We ran DFT (LDA) on RhSn in P213 (remark: doubtful) and found that its N(E) within ~0.2 eV of EF is 0.233 states/eV per atom.

When a (010) slab of VTiSi2 (vanadium titanium silicide) in Cmmm (t_film = 4.2 Å) is calculated with DFT-PBEsol, the N(E) within ~0.2 eV of EF is 0.827 states/eV per atom.

We ran DFT (r2SCAN) on the (100) surface of ZrLiSiAs in P4/nmm (7.3 Å film) and found that its N(E) within ~0.2 eV of EF is 0.360 states/eV per atom.

When γ-molybdenum monocarbide is calculated with DFT-PBEsol, the N(E) within ~0.2 eV of EF is 0.214 states/eV per atom and the ⟨vF⟩ is 5.639 10⁵ m/s.

When a (010) slab of Ca2AgSi (calcium silver silicide) in Amm2 (t_film = 3.9 Å) is calculated with DFT-PBE, the N(E) within ~0.2 eV of EF is 0.709 states/eV per atom.

We ran BLYP on a (110) slab of rock-salt cadmium monoxide (t_film = 8.3 Å) and found that its N(E) within ~0.2 eV of EF is 0.205 states/eV per atom.

When a (0001) slab of ScZn3 intermetallic in P6_3/mmc (t_film = 8.6 Å) is calculated with DFT-PBE, the N(E) within ~0.2 eV of EF is 0.416 states/eV per atom.

When a (110) surface slab of cobalt metal (approx. thickness 9 Å, Pd instead of the outermost Co) is calculated with DFT-PBE, the N(E) within ~0.2 eV of EF is 1.076 states/eV per atom, the spin polarization ratio near the Fermi energy is -68.16 % and the maximum local spin moment is 1.815 μB.

We ran DFT-PBEsol on a (110) slab of CoNiCdGe (cobalt nickel cadmium germanide) in P4mm (t_film = 6.0 Å) and found that its N(E) within ~0.2 eV of EF is 0.834 states/eV per atom.

We ran DFT-PBE on a (11-20) slab of ordered Hf0.5Zr0.5N in P-6m2 (t_film = 9.4 Å) and found that its N(E) within ~0.2 eV of EF is 0.495 states/eV per atom.

We ran DFT (r2SCAN) on a (100) slab of Pt5PdSi3 (platinum palladium silicide) in C2 (t_film = 6.1 Å) and found that its N(E) within ~0.2 eV of EF is 0.270 states/eV per atom.

When the (100) surface of RuB2 in Pmmn (7.1 Å film) is calculated with DFT-PBEsol, the N(E) within ~0.2 eV of EF is 0.295 states/eV per atom.

When a (100) slab of LiLaBi2 intermetallic in P4/nmm (t_film = 9.1 Å) is calculated with PBEsol+D3(BJ), the N(E) within ~0.2 eV of EF is 0.440 states/eV per atom.

We ran DFT (LDA) on a (110) slab of L21 VMn2Al (t_film = 8.2 Å) (remark: doubtful) and found that its N(E) within ~0.2 eV of EF is 0.972 states/eV per atom, its spin polarization ratio near the Fermi energy is -36.97 % and its maximum local spin moment is 2.531 μB.

When MnAu4 in I4/m is calculated with DFT (LDA), the N(E) within ~0.2 eV of EF is 0.304 states/eV per atom, the spin polarization ratio near the Fermi energy is -6.77 % and the maximum local spin moment is 3.842 μB. Measurements on it find an ordered moment of 4.15 μB (for Mn).

We ran r2SCAN+SOC on ordered W0.5Mo0.5 in Cmmm and found that its N(E) within ~0.2 eV of EF is 0.468 states/eV per atom.